According to ωB97X-D3(BJ), the gas-phase ligand exchange TaF5 + SiH2I2 → TaF4I + SiH2FI has an entropy of activation at 298 K and 1 bar (singlet pathway, from separated reactants) of -172.3 J/(mol K) and a zero-point energy correction to the activation enthalpy from separated reactants (singlet pathway) of 3.2 kJ/mol.
At the ωB97X-D3(BJ) level, the gas-phase reaction Ru(dmbd)(CO)2 + cyclo[NHSiH2NHSiH2] → RuH(cyclo[NSiH2NHSiH2])(dmbd)(CO)2 (second reactant: a molecular model of a silazane ring of two Si; surface modeled: silicon nitride; dmbd: 2,3-dimethylbutadiene) (remark: a structure keeps a stray imaginary mode) shows an entropy of activation at 298 K and 1 bar (singlet pathway, from separated reactants) of -179.6 J/(mol K) and a zero-point energy correction to the activation enthalpy from separated reactants (singlet pathway) of -6.7 kJ/mol.
At the ωB97X-D3(BJ) level, the gas-phase reaction between MoOCl4 and H2 yielding the addition product MoH(OH)Cl4 shows an entropy of activation at 298 K and 1 bar (singlet pathway, from separated reactants) of -113.3 J/(mol K) and a zero-point energy correction to the activation enthalpy from separated reactants (singlet pathway) of 12.9 kJ/mol.
According to ωB97X-D3(BJ), the gas-phase reaction RuO4 + Si(CH3)(OSiH3)3 → RuO3(OSi(OSiH3)3)(CH3) (second reactant: a molecular model of a methyl; surface modeled: a low-k organosilicate) (remark: spin-contaminated) has an entropy of activation at 298 K and 1 bar (singlet pathway, from separated reactants) of -181.7 J/(mol K) and a zero-point energy correction to the activation enthalpy from separated reactants (singlet pathway) of -1.2 kJ/mol.
At the ωB97X-D3(BJ) level, gas-phase silyl group transfer between Zn(CH3)2 and SiH4 producing Zn(SiH3)(CH3) and CH4 shows an entropy of activation at 298 K and 1 bar (singlet pathway, from separated reactants) of -111.0 J/(mol K) and a zero-point energy correction to the activation enthalpy from separated reactants (singlet pathway) of -1.6 kJ/mol.
According to ωB97X-D3(BJ), gas-phase ligand exchange between SiHCl3 and AlH(CH3)2 to form SiH2Cl2 and Al(CH3)2Cl has an entropy of activation at 298 K and 1 bar (singlet pathway, from separated reactants) of -174.1 J/(mol K) and a zero-point energy correction to the activation enthalpy from separated reactants (singlet pathway) of 9.3 kJ/mol.
According to ωB97X-D3(BJ), the gas-phase reaction HCl + Si(OSiH3)3 → H + SiCl(OSiH3)3 (second reactant: a molecular model of an E′ centre, which is a threefold Si with an unpaired electron; surface modeled: silica) has an entropy change from separated reactants to the transition state on the doublet potential energy surface at 298 K and 1 bar of -145.7 J/(mol K) and a vibrational zero-point component of Δ‡H on the doublet PES referenced to the separated reactants of -3.4 kJ/mol.
According to ωB97X-D3(BJ), the gas-phase reaction Mo(cyclo[CH2CHCHCHCHCHCH])(CO)2 + SiF(OH)(OSiH3)2 → MoH(cyclo[CH2CHCHCHCHCHCH])(OSiF(OSiH3)2)(CO)2 (second reactant: a molecular model of a silanol beside a fluoride; surface modeled: silica) has an entropy of activation at 298 K and 1 bar (singlet pathway, from separated reactants) of -224.3 J/(mol K) and a zero-point energy correction to the activation enthalpy from separated reactants (singlet pathway) of -5.5 kJ/mol.
According to ωB97X-D3(BJ), the gas-phase oxidative addition WCp2 + SiH2Cl2 → WH(SiHCl2)Cp2 has a ΔS‡(298 K, 1 bar) from separated reactants on the triplet surface of -186.6 J/(mol K) and a ZPE(TS) − ZPE(separated reactants) for the triplet channel of 4.0 kJ/mol.
At the ωB97X-D3(BJ) level, gas-phase abstraction from Ga(CH3)3 by atomic chlorine to form Ga(CH2)(CH3)2 and HCl shows an entropy change from separated reactants to the transition state on the doublet potential energy surface at 298 K and 1 bar of -122.5 J/(mol K) and a vibrational zero-point component of Δ‡H on the doublet PES referenced to the separated reactants of -13.9 kJ/mol.
According to ωB97X-D3(BJ), the gas-phase reaction SiCl(CH3)3 + SiH(OSiH3)3 → SiH(CH3)3 + SiCl(OSiH3)3 (second reactant: a molecular model of a hydride; surface modeled: silica) has an entropy of activation at 298 K and 1 bar (singlet pathway, from separated reactants) of -196.4 J/(mol K) and a zero-point energy correction to the activation enthalpy from separated reactants (singlet pathway) of 5.6 kJ/mol.
According to ωB97X-D3(BJ), the gas-phase reaction Al(CH3CH(CH3)O)(CH3)2 + cyclo[CH2SiH2CH2SiH2] → Al(CH2SiH2CH2SiH2OCH(CH3)2)(CH3)2 (second reactant: a molecular model of a carbosilane ring of two Si; surface modeled: a low-k organosilicate) (remark: another of the model's groups binds in the highest saddle, which may lie too low) has an entropy of activation at 298 K and 1 bar (singlet pathway, from separated reactants) of -214.2 J/(mol K) and a zero-point energy correction to the activation enthalpy from separated reactants (singlet pathway) of 7.7 kJ/mol.
According to ωB97X-D3(BJ), the gas-phase formation of Ni(CH2CHCH2)(CH3O) and CH3CHCH2 from Ni(CH2CHCH2)2 and CH3OH by protonolysis has an entropy of activation at 298 K and 1 bar (singlet pathway, from separated reactants) of -153.5 J/(mol K) and a zero-point energy correction to the activation enthalpy from separated reactants (singlet pathway) of -7.4 kJ/mol.
At the ωB97X-D3(BJ) level, the gas-phase reaction HfCp2Cl2 + SiH3OH → Hf(OSiH3)CpCl2 + CpH (second reactant: a molecular model of a lone silanol, in its smallest model; surface modeled: silica) shows an entropy of activation at 298 K and 1 bar (singlet pathway, from separated reactants) of -177.4 J/(mol K) and a zero-point energy correction to the activation enthalpy from separated reactants (singlet pathway) of -9.7 kJ/mol.
According to ωB97X-D3(BJ), the oxidative addition of CH3CH2I to Ir(acac)(CO)2 to form Ir(C2H5)(acac)I(CO)2 in the gas phase (acac: acetylacetonate) has an entropy of activation at 298 K and 1 bar (singlet pathway, from separated reactants) of -165.0 J/(mol K) and a zero-point energy correction to the activation enthalpy from separated reactants (singlet pathway) of -3.9 kJ/mol.
At the ωB97X-D3(BJ) level, the vapor-phase oxidative addition (OA) step Ni(PF3)3 + NH3 → NiH(NH2)(PF3)3 shows a ΔS‡(298 K, 1 bar) from separated reactants on the triplet surface of -128.8 J/(mol K) and a ZPE(TS) − ZPE(separated reactants) for the triplet channel of -15.7 kJ/mol.